formula; symmetry; functional; result; measured
cubic Ru2SiTi; Fm-3m, No. 225; DFT-r2SCAN; "density 8.73 g/cc; formation energy with respect to competing phases -141 meV atom⁻¹; crystal binding energy relative to isolated atoms 6.44 eV/atom"; -
orthorhombic Cu2Ge3Sr3; Cmcm, No. 63; DFT-r2SCAN; "density 5.13 g/cc; formation energy with respect to competing phases 38 meV atom⁻¹; crystal binding energy relative to isolated atoms 3.60 eV/atom; DOS(EF) 0.55 per eV per atom"; -
orthorhombic Cd2MgTe3; Cmc2_1, No. 36; r2SCAN+rVV10; "density 5.11 g/cc; formation energy with respect to competing phases 4 meV atom⁻¹; crystal binding energy relative to isolated atoms 2.68 eV/atom"; -
orthorhombic B6Sc3Si; Pmma, No. 51; DFT-PBEsol; "density 3.55 g/cc; formation energy with respect to competing phases 56 meV atom⁻¹; DOS(EF) 0.30 per eV per atom"; -
triclinic Li12MgNa3O48SiV15; P1, No. 1; DFT-r2SCAN; "density 3.00 g/cc; formation energy with respect to competing phases 18 meV atom⁻¹; crystal binding energy relative to isolated atoms 5.47 eV/atom"; -
orthorhombic As3B4P; Pmn2_1, No. 31; DFT-r2SCAN; "density 4.72 g/cc; formation energy with respect to competing phases 35 meV atom⁻¹; crystal binding energy relative to isolated atoms 4.78 eV/atom"; -
triclinic In7Se4Te8Tl; P1, No. 1; r2SCAN+rVV10; "density 5.73 g/cc; formation energy with respect to competing phases 50 meV atom⁻¹; crystal binding energy relative to isolated atoms 3.03 eV/atom"; -
rhombohedral ordered OsSe0.25S1.75; R3, No. 146; DFT-r2SCAN; "density 9.62 g/cc; formation energy with respect to competing phases 18 meV atom⁻¹; crystal binding energy relative to isolated atoms 5.05 eV/atom"; -
Sc6Os6InGa16; Fm-3m; DFT-r2SCAN; "density 8.98 g/cc; formation energy with respect to competing phases 28 meV atom⁻¹; crystal binding energy relative to isolated atoms 4.64 eV/atom; DOS(EF) 0.42 per eV per atom"; -
tetragonal AgBa8F8Li3Na4Te8; P-42m, No. 111; r2SCAN+rVV10; "density 5.03 g/cc; formation energy with respect to competing phases 35 meV atom⁻¹; crystal binding energy relative to isolated atoms 4.31 eV/atom"; -
hexagonal SbScTi; P6_3/mmc, No. 194; r2SCAN+rVV10; "density 5.85 g/cc; formation energy with respect to competing phases 239 meV atom⁻¹; crystal binding energy relative to isolated atoms 4.57 eV/atom; DOS(EF) 0.62 per eV per atom"; -
triclinic NaNbO3; P-1, No. 2; DFT-r2SCAN; "density 3.69 g/cc; formation energy with respect to competing phases 58 meV atom⁻¹; crystal binding energy relative to isolated atoms 5.89 eV/atom"; NaNbO3 (lueshite, Pbcm): density = 4.44 g/cm³
La2NiGeO6; R-3; r2SCAN+U; "density 7.13 g/cc; formation energy with respect to competing phases -2 meV atom⁻¹"; -
orthorhombic AsLiMoO6; Pna2_1, No. 33; r2SCAN+rVV10; "density 3.75 g/cc; formation energy with respect to competing phases 61 meV atom⁻¹; crystal binding energy relative to isolated atoms 4.94 eV/atom"; density = 4.43 g/cm³ (X-ray density)
monoclinic KTaTe3W2; P2_1/m, No. 11; r2SCAN+rVV10; "density 8.51 g/cc; formation energy with respect to competing phases 69 meV atom⁻¹; crystal binding energy relative to isolated atoms 5.22 eV/atom; DOS(EF) 0.39 per eV per atom"; -
monoclinic AsLa2N; P2_1/m, No. 11; DFT-r2SCAN; "density 6.11 g/cc; formation energy with respect to competing phases 60 meV atom⁻¹; crystal binding energy relative to isolated atoms 5.50 eV/atom"; -
rock-salt CNb; Fm-3m, No. 225; r2SCAN+rVV10; "density 7.78 g/cc; formation energy with respect to competing phases -5 meV atom⁻¹; crystal binding energy relative to isolated atoms 7.91 eV/atom; DOS(EF) 0.35 per eV per atom"; density = 7.82 g/cm³ (cubic, theoretical (fully dense)), cohesive energy = 8.16 eV per atom (NaCl type)
trigonal Bi6FeGe4Te18Tl; P-3m1, No. 164; r2SCAN+rVV10; "density 6.41 g/cc; formation energy with respect to competing phases 67 meV atom⁻¹; crystal binding energy relative to isolated atoms 2.93 eV/atom; DOS(EF) 0.22 per eV per atom"; -
monoclinic AgAl2LiO12Si3Ti; P2_1, No. 4; DFT-r2SCAN; "density 3.67 g/cc; formation energy with respect to competing phases 38 meV atom⁻¹; crystal binding energy relative to isolated atoms 6.09 eV/atom"; -
orthorhombic B2TaW; Amm2, No. 38; DFT-r2SCAN; "density 14.91 g/cc; formation energy with respect to competing phases -7 meV atom⁻¹; crystal binding energy relative to isolated atoms 7.72 eV/atom; DOS(EF) 0.33 per eV per atom"; -
Ag2CrGe8Te11; P1; DFT-r2SCAN; "density 6.44 g/cc; formation energy with respect to competing phases 69 meV atom⁻¹; crystal binding energy relative to isolated atoms 3.02 eV/atom; DOS(EF) 0.28 per eV per atom"; -
hexagonal BCLi; P-6m2, No. 187; DFT-r2SCAN; "density 2.15 g/cc; formation energy with respect to competing phases 18 meV atom⁻¹; crystal binding energy relative to isolated atoms 5.56 eV/atom; DOS(EF) 0.04 per eV per atom"; -
tetragonal Te4Ti; P4/mcc, No. 124; DFT-r2SCAN; "density 6.14 g/cc; formation energy with respect to competing phases 33 meV atom⁻¹; crystal binding energy relative to isolated atoms 3.22 eV/atom; DOS(EF) 0.28 per eV per atom"; -
triclinic As24BeGe16MnP8Zn14; P1, No. 1; DFT-r2SCAN; "density 5.00 g/cc; formation energy with respect to competing phases 14 meV atom⁻¹; crystal binding energy relative to isolated atoms 3.14 eV/atom; DOS(EF) 0.00 per eV per atom"; -
trigonal CuHf3InPt2Sn2; P3m1, No. 156; DFT-r2SCAN; "density 11.93 g/cc; formation energy with respect to competing phases 17 meV atom⁻¹; crystal binding energy relative to isolated atoms 5.60 eV/atom"; -
orthorhombic Ba2CaFe4LaO10; Pmmm, No. 47; r2SCAN+U; "density 5.85 g/cc; formation energy with respect to competing phases 22 meV atom⁻¹"; -
SrCN2; Pnnm; DFT-r2SCAN; "density 3.25 g/cc; formation energy with respect to competing phases -412 meV atom⁻¹; crystal binding energy relative to isolated atoms 5.73 eV/atom"; -
triclinic ordered Ga0.5Al0.5AsO4; P-1, No. 2; DFT-r2SCAN; "density 5.71 g/cc; formation energy with respect to competing phases 38 meV atom⁻¹; crystal binding energy relative to isolated atoms 4.78 eV/atom"; -
wurtzite AlAs; P63mc; r2SCAN+rVV10; "density 3.73 g/cc; formation energy with respect to competing phases 6 meV atom⁻¹; crystal binding energy relative to isolated atoms 4.01 eV/atom"; AlAs (zincblende, F-43m): density = 3.7 g/cm³ (298 K), cohesive energy = 179 kcal/mol
orthorhombic BiLu2O2; Amm2, No. 38; r2SCAN+rVV10; "density 9.90 g/cc; formation energy with respect to competing phases 50 meV atom⁻¹; crystal binding energy relative to isolated atoms 6.35 eV/atom; DOS(EF) 0.12 per eV per atom"; -
trigonal Ba7Na2S7Si2; P31m, No. 157; DFT-r2SCAN; "density 3.80 g/cc; formation energy with respect to competing phases 43 meV atom⁻¹; crystal binding energy relative to isolated atoms 4.44 eV/atom"; -
rock-salt SrTe; Fm-3m; r2SCAN+rVV10; "density 4.83 g/cc; formation energy with respect to competing phases -338 meV atom⁻¹; crystal binding energy relative to isolated atoms 4.26 eV/atom"; density = 4.83 g/cm³ (rock-salt), cohesive energy = 165 kcal/mol